Task: estimate the DFT (PBE) result for SnGeTe2 (Pm, #6).
Answer: volume per atom 31 Å³/atom